Calculated properties

Crystal, Symmetry, System, Method, Theoretical band gap [eV]
TiHfS2Se2, C2/m, -, DFT (LDA), 0.00
Sn2CdMgK4 (11-20) surface, P-6m2, 10.4 Å thin film, HSE12s, 0.39